Calculated properties

According to RPBE//rev-vdW-DF2, CO2(ads) on CO-precovered Ir(111) with a CO areal density of 3.9 × 10^14 cm⁻² (A = 1.03 nm²) (remark: the same calculation in rev-vdW-DF2 missed its lab check on clean surfaces) has an adsorption energy (negative values indicate binding) of 0.15 eV and a change in adsorption energy relative to the clean surface (positive = weaker binding) of 0.05 eV.

According to RPBE//rev-vdW-DF2, SiH2Cl2 on the Si-terminated CoSi2(111) surface bearing 0.7 1,4-diisopropyl-1,4-diazabutadiene ligands per nm² (1.49 nm² cell, iPr-dad: 1,4-diisopropyl-1,4-diazabutadiene) (remark: the same calculation in rev-vdW-DF2 missed its lab check on clean surfaces) has an adsorption energy (negative values indicate binding) of 0.19 eV.

At the r²SCAN+rVV10 level, HNMe2 adsorbed on bare rutile GeO2(110) (coverage 0.93 per nm², intact) (remark: depends on the slab's thickness) shows an E_ads (negative for stable adsorption) of -2.38 eV.

According to rev-vdW-DF2//r²SCAN+rVV10, HNMe2 adsorbed on hydroxylated MgO(111), with 13.1 bridging OH per nm² (associative (non-dissociative) adsorption at 1.09 nm⁻²) (remark: not checked against measurements) has an E_ads (negative for stable adsorption) of -0.38 eV.